Calculated properties

Formula	Space group	System	Functional	Calculated bandgap energy [eV]
BeZnCd$_2$SeTe$_3$	#38	-	HSE06	1.6
BiAlF$_6$	#148	at 8 GPa	r²SCAN+D4	6.0
Hf$_2$Ta$_2$CN$_3$	#156	at the lattice parameters of Hf$_2$Zr$_2$CN$_3$	HISS	0.0
monoclinic GaMgScSe2Te2	C2	-	r2SCAN	1.2